isolated Cu adatom on Cu(100) / transition-state theory on PBEsol with r2SCAN+rVV10's prefactor (remark: the same calculation in r2SCAN+rVV10 missed its lab check on barriers; the prefactor is assumed, and may be tenfold off) / adatom-surface atom exchange rate per path at 25 °C: 0.0011 s⁻¹ / adatom-surface atom exchange rate per path at 100 °C: 1.5 s⁻¹ / adatom-surface atom exchange rate per path at 250 °C: 5300 s⁻¹ / adatom-surface atom exchange rate per path at 400 °C: 490000 s⁻¹
a single Ir adatom on Rh(110) / transition-state theory on PBEsol (remark: the same calculation in r2SCAN+rVV10 missed its lab check on barriers; functionals disagree on its spin; the prefactor is assumed, and may be tenfold off) / adatom-surface atom exchange rate per path at 25 °C: 0.062 s⁻¹ / adatom-surface atom exchange rate per path at 100 °C: 30 s⁻¹ / adatom-surface atom exchange rate per path at 250 °C: 33000 s⁻¹ / adatom-surface atom exchange rate per path at 400 °C: 1.6e+06 s⁻¹
Cu adatom on Pd(110) / transition-state theory on r2SCAN+rVV10 with PBEsol's prefactor (remark: this method missed its lab check on barriers; the slab's magnetism may be an artefact; the prefactor is assumed, and may be tenfold off) / adatom-surface atom exchange rate per path at 25 °C: 2200 s⁻¹ / adatom-surface atom exchange rate per path at 100 °C: 150000 s⁻¹ / adatom-surface atom exchange rate per path at 250 °C: 1.8e+07 s⁻¹ / adatom-surface atom exchange rate per path at 400 °C: 2.5e+08 s⁻¹
lone Mo adatom on an Si-doped Mo(110) surface (1/4 of top-layer sites substituted) / transition-state theory on PBEsol with r2SCAN+rVV10's prefactor (remark: not checked against measurements; the added element's arrangement is assumed; the prefactor is assumed, and may be tenfold off) / adatom-surface atom exchange rate per path at 25 °C: 0.057 s⁻¹ / adatom-surface atom exchange rate per path at 100 °C: 34 s⁻¹ / adatom-surface atom exchange rate per path at 250 °C: 50000 s⁻¹ / adatom-surface atom exchange rate per path at 400 °C: 2.9e+06 s⁻¹
single W adatom on the Ta(110) surface whose outermost layer is one-quarter Sn / transition-state theory on r2SCAN+rVV10 (remark: not checked against measurements; the added element's arrangement is assumed; the prefactor is assumed, and may be tenfold off) / adatom-surface atom exchange rate per path at 25 °C: 0.00011 s⁻¹ / adatom-surface atom exchange rate per path at 100 °C: 0.25 s⁻¹ / adatom-surface atom exchange rate per path at 250 °C: 1600 s⁻¹ / adatom-surface atom exchange rate per path at 400 °C: 210000 s⁻¹
single Mo adatom on the W(110) surface whose outermost layer is one-quarter Cu / transition-state theory on PBEsol with r2SCAN+rVV10's prefactor (remark: not checked against measurements; the added element's arrangement is assumed; the prefactor is assumed, and may be tenfold off) / adatom-surface atom exchange rate per path at 25 °C: 2.4e-05 s⁻¹ / adatom-surface atom exchange rate per path at 100 °C: 0.061 s⁻¹ / adatom-surface atom exchange rate per path at 250 °C: 470 s⁻¹ / adatom-surface atom exchange rate per path at 400 °C: 67000 s⁻¹
isolated Pt adatom on Pt(110) / transition-state theory on RPBE with PBEsol's prefactor (remark: the same calculation in r2SCAN+rVV10 missed its lab check on barriers; the prefactor is assumed, and may be tenfold off) / adatom-surface atom exchange rate per path at 25 °C: 0.58 s⁻¹ / adatom-surface atom exchange rate per path at 100 °C: 190 s⁻¹ / adatom-surface atom exchange rate per path at 250 °C: 150000 s⁻¹ / adatom-surface atom exchange rate per path at 400 °C: 5.8e+06 s⁻¹
a single Ru adatom on two layers of pseudomorphic Cu on Ir(111) / transition-state theory on RPBE with r2SCAN+rVV10's prefactor (remark: not checked against measurements; the adatom is metastable, as it's lower once it enters or rearranges the surface; it's partly embedded in the top layer; the added element's arrangement is assumed; the prefactor is assumed, and may be tenfold off) / adatom-surface atom exchange rate per path at 25 °C: 2.7e+08 s⁻¹ / adatom-surface atom exchange rate per path at 100 °C: 1.9e+09 s⁻¹ / adatom-surface atom exchange rate per path at 250 °C: 1.8e+10 s⁻¹ / adatom-surface atom exchange rate per path at 400 °C: 6.3e+10 s⁻¹
isolated Al adatom on Al(110) / transition-state theory on RPBE with r2SCAN+rVV10's prefactor (remark: the same calculation in r2SCAN+rVV10 missed its lab check on barriers; the prefactor is assumed, and may be tenfold off) / adatom-surface atom exchange rate per path at 25 °C: 5300 s⁻¹ / adatom-surface atom exchange rate per path at 100 °C: 330000 s⁻¹ / adatom-surface atom exchange rate per path at 250 °C: 3.7e+07 s⁻¹ / adatom-surface atom exchange rate per path at 400 °C: 5.1e+08 s⁻¹
Ru adatom on Ag(110) / transition-state theory on PBEsol with r2SCAN+rVV10's prefactor (remark: the same calculation in r2SCAN+rVV10 missed its lab check on barriers; the adatom is metastable, as it's lower once it enters or rearranges the surface; the prefactor is assumed, and may be tenfold off) / adatom-surface atom exchange rate per path at 25 °C: 6.1e+06 s⁻¹ / adatom-surface atom exchange rate per path at 100 °C: 8.1e+07 s⁻¹ / adatom-surface atom exchange rate per path at 250 °C: 1.5e+09 s⁻¹ / adatom-surface atom exchange rate per path at 400 °C: 7.9e+09 s⁻¹
a single Mo adatom on Co(0001) with Zr in a quarter of its top layer / transition-state theory on RPBE (remark: not checked against measurements; functionals disagree on its spin; the added element's arrangement is assumed; the prefactor is assumed, and may be tenfold off) / adatom-surface atom exchange rate per path at 25 °C: 1.6e-11 s⁻¹ / adatom-surface atom exchange rate per path at 100 °C: 8.3e-07 s⁻¹ / adatom-surface atom exchange rate per path at 250 °C: 0.19 s⁻¹ / adatom-surface atom exchange rate per path at 400 °C: 180 s⁻¹
a single Cu adatom on two layers of pseudomorphic Cu on Ru(0001) / transition-state theory on PBEsol with r2SCAN+rVV10's prefactor (remark: not checked against measurements; the added element's arrangement is assumed; the prefactor is assumed, and may be tenfold off) / adatom-surface atom exchange rate per path at 25 °C: 52000 s⁻¹ / adatom-surface atom exchange rate per path at 100 °C: 1.8e+06 s⁻¹ / adatom-surface atom exchange rate per path at 250 °C: 1e+08 s⁻¹ / adatom-surface atom exchange rate per path at 400 °C: 9.4e+08 s⁻¹